DFT results

Ti4CN3 (space group Pmmm) by HISS => volume 9.4 Å³/atom
monoclinic TaBiSrBaO6 (space group Cm) by PBEsol => volume 15.1 Å³/atom
monoclinic SnCdSiO5 (space group C2/c), uniaxially strained by -1.6% along [001] by PBEsol => energy relative to the unstrained cell 1.663 meV/atom, uniaxial stress, positive in tension -2.748 GPa
monoclinic GePtO4 (space group P2/m) by DD-r²SCANH (remark: doubtful: the step to a band edge, which was taken from another method's bands, may not hold here) => calculated band gap 0.93 eV
tetragonal RhMoZr2 (space group P4/mmm) by r2SCAN => resistivity times mean free path, ρλ (in the basal plane) 9.946 10⁻¹⁶ Ω m², resistivity times mean free path, ρλ (along c) 12.77 10⁻¹⁶ Ω m²
trigonal ordered Cd0.5Hg0.5S (space group P3m1), 4/4 superlattice by PET-OMAD-S+D3(BJ) (machine-learned potential) => volume 24.3 Å³/atom
trigonal ordered Al0.25Ga0.75Sb0.5As0.5 (space group P3m1), at 4 gigapascals by SevenNet-l3i5 (machine-learned potential) => volume 25.0 Å³/atom
tetragonal Zn3Au2Ni (space group P4/mmm) by WC => density of states within about 0.2 eV of the Fermi level 0.355 states/eV per atom
orthorhombic AlZnScO4 (space group Imma) by r²SCAN+D3(BJ) => volume 10.5 Å³/atom
Hf2ZrGa3 (space group Cmmm) by rev-vdW-DF2 => density of states within about 0.2 eV of the Fermi level 0.634 states/eV per atom
orthorhombic ordered Sr0.5Ca0.5Br2 (space group Cmmm), in the SrCaCl4 lattice by ωB97X => calculated smallest direct gap 10.46 eV
NiAs-type CuSn, +2% biaxial (0001) strain at constant perpendicular cell length by r²SCAN+SOC => density of states within about 0.2 eV of the Fermi level 0.328 states/eV per atom, mean Fermi velocity 11.80 10⁵ m/s, energy relative to the unstrained cell 9.398 meV/atom, mean in-plane stress, positive in tension 3.801 GPa